Calculations on Sr2Pd2FeRuGe4 (space group C222) with SevenNet-l3i5 (machine-learned potential) yield a polycrystalline transverse sound velocity of 2.043 km/s and a Θ_D (elastic) of 252.7 K. With PET-MAD-S 1.6 (machine-learned potential), we obtain for Ba4Ag3AuSb4 (space group C2) a polycrystalline transverse sound velocity of 1.953 km/s and a Θ_D (elastic) of 203.7 K. Calculations on Ti2ZrMg3N6 (space group C2/m, monoclinic) with PET-OMAD-S (machine-learned potential) yield a polycrystalline transverse sound velocity of 5.488 km/s and a Θ_D (elastic) of 831.4 K. With PBEsol, we obtain for TiGa2Al2O8 (space group C2/m, monoclinic) a polycrystalline transverse sound velocity of 4.330 km/s and a Θ_D (elastic) of 650.9 K. Calculations on SrRa3O4 (space group Cmmm, orthorhombic) with PBEsol yield a polycrystalline transverse sound velocity of 2.115 km/s and a Θ_D (elastic) of 253.2 K. With MACE-MPA-0+D3(BJ) (machine-learned potential), we obtain for Cd3BeTe3Se (space group R3m, rhombohedral) a polycrystalline transverse sound velocity of 1.586 km/s and a Θ_D (elastic) of 171.9 K. Calculations on ordered Hf1.5Ti1.5In (space group C222, orthorhombic) with PET-OMAD-S (machine-learned potential) yield a polycrystalline transverse sound velocity of 2.317 km/s and a Θ_D (elastic) of 286.8 K. Calculations on ordered ZrTa0.5Nb2.5O6 (space group P1, triclinic) with SevenNet-0 (machine-learned potential) yield a polycrystalline transverse sound velocity of 2.739 km/s and a Θ_D (elastic) of 375.8 K.